Simulation summary

According to DFT-LDA, GaHgIr2 (#131) has a density of states within about 0.4 eV of the Fermi level of 0.498 states/eV per atom.
According to rVV10, Pt2Se5Ta2Te3 (#156) has an elastic constant C33 of 35.73 GPa, an elastic constant C44 of 15.54 GPa and a Poisson's ratio (Hill average) of 0.268.
According to r2SCAN meta-GGA, KO6RbU2 (#225) ([111] axis strained uniaxially by +3%) has a calculated band gap of 1.25 eV.
At the r2SCAN meta-GGA level, Sr3Fe2O4Br2 (I4/mmm) (on the lattice of Sr3Fe2O4Cl2) shows a bulk modulus of 93 GPa.
According to r2SCAN meta-GGA, Co2In3Mn (#123) has a density of states within about 0.2 eV of the Fermi level of 0.684 states/eV per atom, a spin polarisation near the Fermi level of -51.55 %, a shear modulus (Hill average) of 43.88 GPa, a Young's modulus (Hill average) of 110.8 GPa, an elastic constant C11 of 119.2 GPa and an elastic constant C12 of 69.13 GPa.
According to SevenNet-l3i5+D3(BJ) (machine-learned potential), CdO4Sn2Zn (#44) has an energy of formation of -1.13 eV per atom.
According to r2SCAN meta-GGA, Ir3Si (#140) (-1% isotropic strain within the (110) plane) has a volume of 13.6 Å³ per atom.
At the optPBE-vdW level, ordered Sb2Se0.5S0.5 (#164) shows an energy of formation of -0.12 eV per atom.
At the r2SCAN meta-GGA level, BGa3N8Y4 (#156) shows a volume of 14.3 Å³ per atom.
At the DFT (PBEsol) level, GaPtV (#194) (remark: not the ground state; doubtful) shows a volume of 14.1 Å³ per atom.
At the r²SCAN+D3(BJ) level, H2SSe3V2 (#8) shows an energy of formation of -0.65 eV per atom.
According to HSE06 hybrid DFT, PtN2 (platinum pernitride) (#205) (-1.6% isotropic strain within the (001) plane) has a calculated band gap of 2.79 eV.
At the PET-OMat-S+D3(BJ) (machine-learned potential) level, Cl5La2NNa2 (#139) shows a volume of 27.1 Å³ per atom.
At the HSE06 hybrid DFT level, La3In3Se2S4 (P1) (on the lattice of Y3In3Se2S4) shows a calculated smallest direct gap of 1.401 eV.
According to DFT (PBEsol), Al2In3P2Sb3 (#160) has a volume of 28.7 Å³ per atom.
At the LDA+U level, AlCr2O6Sc (#146) (uniaxially strained by +1.6% along [0001], zero transverse strain) shows a net moment of 0.60 μB per atom.
At the PBEsol+DMFT level, cubic potassium manganese chloride (at a pressure of 1 GPa) shows a largest lasting moment of a d shell in the paramagnet of 4.843 μB and a largest instantaneous moment of a d shell of 4.859 μB.
At the RPA@r²SCAN level, HCl3 (P21/m) (remark: doubtful: it includes the strain energy of another functional's geometry) shows an energy of formation of -0.32 eV per atom.
At the HSE06 hybrid DFT level, Ca2MoO5 (#5) shows a lattice constant a of 10.49 Å, a lattice constant b of 4.356 Å, a lattice constant c of 6.442 Å, a density of 3.504 g/cm³, a mean distance to the nearest neighbour of 1.944 Å and a β of the conventional cell of 124.4 °.
According to rVV10, C26H12S8 (#2) (at a pressure of 2 GPa) (remark: doubtful) has a mean electron mass of 1.85 electron masses.
At the rev-vdW-DF2 level, InS (indium monosulfide) (#194) (at a pressure of 2 GPa) shows a mean electron mass of 0.12 electron masses. As measured, InS (orthorhombic, Pnnm) at ambient pressure has an electron mass of 0.4 m_e.
At the MS0 level, C3CrHfTa2 (#160) shows a density of states within about 0.2 eV of the Fermi level of 0.328 states/eV per atom, a spin polarisation near the Fermi level of -63.59 % and a largest spin moment on one atom of 1.979 μB.
At the DD-r²SCANH level, Cs2UO4 (Cmmm) shows a calculated band gap of 6.02 eV.
At the r2SCAN meta-GGA level, Cs2PSbZn2 (#187) (P-6m2 atomic arrangement with 50% mixed pairs) shows an energy relative to the P-6m2 order with 0% unlike pairs of -31.32 meV/atom.